Task: estimate the rev-vdW-DF2 result for Hf(NMe2)4 adsorbed on bare WC(0001), ending in W (adsorbed without dissociation, 1.14/nm²) (remark: at best metastable, as a reacted form is lower in r2SCAN+rVV10).
Answer: shortest bond from adsorbate N to surface W 2.34 angstrom

Task: estimate the rev-vdW-DF2 result for atomic N adsorbed on bare tetragonal W2N(001), of the β-Mo2N type (adsorbate density 0.68 nm^-2) (remark: the surface is metastable, as it has a lower form).
Answer: shortest bond from adsorbate N to surface W 1.98 angstrom